DFT results

amorphous Ga-Zn mixed oxide with a molar Ga-to-Zn ratio of 5:1, O atom (bonded to 2 Ga; to 3 Ga without the defect; 2.06 Å from the defect) at an O vacancy (charge +2; the missing O was bonded to 4 Ga; nearest metals Ga at 2.0 Å, Ga at 2.1 Å, Ga at 2.3 Å, Ga at 2.4 Å and Ga at 3.6 Å) by DFT-r2SCAN (remark: such values missed their lab check; a learned potential made the glass) -> quadrupole coupling C_Q of ¹⁷O -5.67 MHz, field-gradient asymmetry η 0.62
the gas-phase dissociative electron attachment e⁻ + W(CO)5(PMe3) → W(CO)5⁻ + PMe3 by B2GP-PLYP-D3(BJ)//ωB97X-D3(BJ) (remark: not checked against measurements) -> thermochemical threshold energy at 0 K 0.40 eV
diamond(111) with one C–H bond at each surface C atom, band of the antisymmetric Hf-N stretch of N bonded to two C and Hf (mixed with the torsion of CH3 bonded to N; skeletal bend at N bonded to two C and Hf; 2 modes per cell) at the reacting site after the step C-H* + Hf(NMe2)4 → C-Hf(NMe2)3* + HNMe2, 0.9 nm² cell by r2SCAN+rVV10 (remark: the product may have lower forms) -> mean length of the stretching bonds 2.036 Å, Cartesian force constant between the bond's two atoms (along the bond) 17.7 eV/Å²
amorphous In-Ga-Zn oxide (In:Ga:Zn = 3:2:1), O atom (neighbours Ga at 1.82 Å (which has 4 O), In at 2.13 Å (6 O), In at 2.19 Å (6 O); 3.36 Å from the defect) at an O vacancy (charge +2; the missing O was bonded to 1 In and 2 Ga; nearest metals In at 2.3 Å, Ga at 2.3 Å, Ga at 2.4 Å, In at 2.9 Å and In at 3.4 Å) by r2SCAN with a full core hole (remark: such values missed their lab check; a learned potential made the glass; includes a lasting rearrangement of the glass) -> shift of the onset of the O K-edge absorption (relative to the same atom without the defect) -0.57 eV, shift of the centroid of the O K-edge absorption (relative to the same atom without the defect) 0.10 eV
amorphous In-Zn oxide (In:Zn = 1:1), Zn atom (neighbours O at 1.89, 1.97 and 2.06 Å; H at 1.60 Å; nearest metal Zn at 2.80 Å; 1.6 Å from the defect) at interstitial H (charge -1; as H on metal; nearest metals Zn at 1.6 Å, In at 2.0 Å, Zn at 2.4 Å, Zn at 2.7 Å and Zn at 3.1 Å) by DFT-r2SCAN (remark: not checked against measurements; a learned potential made the glass; usually not the lowest form at this charge; includes a lasting rearrangement of the glass; without the cell's charged background, about 0.2 eV higher per unit of positive charge; with the core hole its sign may differ) -> initial-state Zn 1s binding-energy shift (relative to its element's mean in the defect-free film) 0.34 eV, initial-state Zn 1s binding-energy shift (relative to the same atom without the defect) 0.28 eV
hafnon (hafnium silicate), phosphorus-silicon pair (PSi–SiHf), charge 0, spin 1/2, about C1 symmetry, nucleus: O with 2 Si at 1.66 to 1.77 Å and 1 Hf at 2.29 Å, 1.77 Å from the atom with the most spin by DFT-HSE06 -> net p spin on the atom (in its PAW sphere) 0.037 electrons
amorphous 3:1:1 indium-gallium-zinc oxide, O atom (bonded to 2 In and 1 Zn; 2.35 Å from the defect) at an O vacancy holding one H (charge -1; as H on metal; the missing O was bonded to 2 In and 2 Zn; nearest metals Zn at 1.7 Å, In at 2.2 Å, Zn at 2.3 Å, In at 2.6 Å and Zn at 3.7 Å) by HSE06 on r2SCAN geometries (remark: such values missed their lab check; a learned potential made the glass; it may ionize in a larger cell; metals trap two of the electrons, and in HSE06 such forms are almost never as stable as charge +1) -> quadrupole coupling C_Q of ¹⁷O 5.61 MHz
initially bare GaAs(110), after adsorbing 17.7 F per nm², 1.35 nm² cell by r2SCAN+rVV10 (remark: a rebuilt layer, which a real surface needn't reach) -> mean Bader charge before the modification (surface As bonded to 1 F of the added atoms) -0.63 e, mean Bader charge after the modification (surface As bonded to 1 F of the added atoms) 0.83 e